Computed values

compound & symmetry & case & method & γ_surf [J m⁻²] \\
\hline
Al2MgTe4 & I-4 & (100) facet & r2SCAN+rVV10 & 0.57 \\
Be2As2O7 & Pmn21 & (010) facet & r2SCAN & 0.44 \\
V4NiB4 & Immm & (010) surface & r2SCAN & 2.99 \\
FeMnGe2 & P21 & (021) facet & r2SCAN & 1.02 \\
NiTaB2 & C2/m & (310) facet, spin polarisation off & PBEsol & 3.22 \\
Cd6InSb4I3 & R3 & (10-11) surface & r2SCAN+rVV10 & 0.37 \\
orthorhombic germanium monosulfide & - & (001) facet & r2SCAN & 0.20 \\
Cs2TiSnW2O16As2 & Pm & (001) facet & r2SCAN & 0.28 \\